1. Mg6CdZnO8 (space group P4/mmm): r²SCAN lattice mismatch strain on Ge(001) (best symmetry-preserving match) 7.1 %, smallest commensurate supercell area on Ge(001) with at most 2% strain 145 Å², epitaxial strain on Ge(001) (best simple symmetry-preserving lattice match) 7.1 %, ε_misfit on Ge(001) (best simple lattice match) 7.1 %